| Compound | Case | Theory | Remark | Core-level C 1s binding energy (from the vacuum level of the adsorbate-free surface, calibrated to one measured line) [eV] |
|---|---|---|---|---|
| amorphous SiO2 bearing 4.1 OH groups per square nanometer | C atom (in a molecule with no bond to the surface; bonded to 3 H and C; 0.5 Å below the adsorbate-free surface's top heavy atom) of intact adsorbed GaEt3, adsorbed at an areal density of 0.69/nm² | r²SCAN ΔSCF on r²SCAN+rVV10 geometries | its lab check passed, but had no case like this; one small patch, and a learned potential made the glass; the surface is metastable, as it has a lower form | 289.88 |